DFT results

At the r²SCAN+rVV10 with HSE06 band edges level, P3121 Te(10-10) on Fddd Sc2Se3(111) shows a valence offset (film less substrate) of 0.84 eV and a conduction offset (film less substrate) of 0.00 eV.
At the r²SCAN+rVV10 level, P42/nmc Nb4O5(100) on Fm-3m LaMg3(110) shows a work of separation of 2.54 J/m², a shortest distance across of 1.95 Å and a contact potential of 0.41 eV.
According to r²SCAN+rVV10 with HSE06 band edges, the hexagonal ZnO(10-10)/M-LiTa3O8(010) heterointerface has a valence offset (film less substrate) of 1.27 eV and a conduction offset (film less substrate) of -1.12 eV.
At the r²SCAN+rVV10 with HSE06 band edges level, trigonal Ta2C(10-10) on a cubic CaO(100) substrate (remark: this method failed a lab check: a barrier's change between two metals on one substrate) shows an electron barrier of 0.65 eV and a hole barrier of 4.67 eV.